Computed values

Q: What does r2SCAN+rVV10 give for Ba6Sb2PN in P2_1/c?
A: The elastic stiffness constant C11 is 43.6 GPa, the elastic stiffness constant C12 is 28.6 GPa, the elastic stiffness constant C13 is 27.5 GPa, the elastic stiffness constant C22 is 49.7 GPa, the elastic stiffness constant C23 is 21.9 GPa and the elastic stiffness constant C33 is 59.3 GPa.

Task: estimate the r2SCAN+rVV10 result for CsAsS in C2/m.
Answer: me* along b 0.15 m₀, effective electron mass at 4° to the [101] direction 0.79 m₀ and effective electron mass at 23° to the [10−1] direction 4.0 m₀

Task: estimate the r²SCAN result for Rh3Zn2Sn in P4/mmm.
Answer: shear modulus of elasticity 79.1 GPa, modulus of elasticity 208 GPa, negative ratio of transverse to axial strain 0.32, theoretical density 10.7 g/cc, incompressibility K 188 GPa and universal anisotropy index A^U 0.22

Q: What does r²SCAN give for HfPdIn in P-62m?
A: The average Bader charge of Hf is 1.62 e, the average Bader charge of Pd is -1.50 e and the average Bader charge of In is -0.12 e.

Q: What does r2SCAN+U give for GdMo16O44 in P1?
A: The NN Mo–O separation is 1.74 Å and the NN Gd–O separation is 2.33 Å.

Task: estimate the r²SCAN result for CeNi4B in P6/mmm.
Answer: largest on-site spin moment (sphere-integrated) 0.36 Bohr magnetons

Q: What does r2SCAN+U give for CrAmO4 in I4_1/amd?
A: The abs(m_spin) on Cr (SOC) is 1.02 Bohr magnetons, the abs(m_spin) on Am (SOC) is 5.16 Bohr magnetons and the net spin magnetic moment including spin–orbit interaction is 6.83 μB per formula unit.

Q: What does r²SCAN give for TiTaMo in C2/m?
A: The spectral width of the hyperbolic regime is 0.00 eV and the absorptive part ε2 of the interband dielectric function averaged from 800 to 2500 nm is 58.

Task: estimate the r²SCAN result for CaMgRu2Ge2 in P4mm.
Answer: σ_abs/V for a small spherical nanoparticle in water at λ = 400–700 nm 17 μm²/μm³ and σ_abs/V for a small spherical nanoparticle in water at λ = 700–1350 nm 4.4 μm²/μm³

Task: estimate the r²SCAN result for CeOsGe3 in I4mm.
Answer: N(EF) with SOC 0.58 per eV per atom

Q: What does r2SCAN+rVV10 give for NH4InI3 in Pmm2?
A: The mean atomic volume is 24 Å³/atom.

Task: estimate the r2SCAN shifted to the HSE06 gap result for K2PbO3 in P6_3/mcm.
Answer: calculated offset of the absorption onset above the band gap 0.31 eV, direct absorption edge (α = 10 μm⁻¹) 3.11 eV, α_dir(589 nm) 0.00 per μm and ideal PCE at 0.5 μm absorber thickness (direct transitions only) 8.3 %

Task: estimate the HSE result for Sr2ZnSb2 in Cmc21.
Answer: calculated E_gap 0.9 eV

Q: What does r²SCAN give for 119Sn Mössbauer spectroscopy of CaCuSn2 in Cmcm?
A: The isomer shift (IS) at the Sn site relative to CaSnO3 or SnO2 is 2.22 mm/s, the electric quadrupole splitting at the tin nucleus is -1.09 mm/s, the Sn-site Vzz is 12.2 ×10²¹ V/m² and the asymmetry parameter of the electric field gradient at Sn is 0.67.

Task: estimate the r2SCAN+U result for K2CrCl3F in Immm.
Answer: energy offset ΔE to the next same-spin valence band 1.24 eV

Task: estimate the r²SCAN result for CuGa8 in I4/mmm.
Answer: mean atomic volume 17 Å³/atom